Simulation summary

Within RPBE ΔSCF on r2SCAN+rVV10 geometries, a surface Rh atom (bonded to 9 Rh, and to O of the adsorbate; 0.1 Å above the adsorbate-free surface's top heavy atom) beside intact adsorbed MeOH on bare Rh(111) (coverage 1.01 per nm²) is found to have a binding energy of the Rh 3d5/2 photoemission line (zero at the Fermi level, calibrated using one measured line) of 307.01 eV and a Rh 3d5/2 core-level shift with respect to the substrate line of -0.21 eV.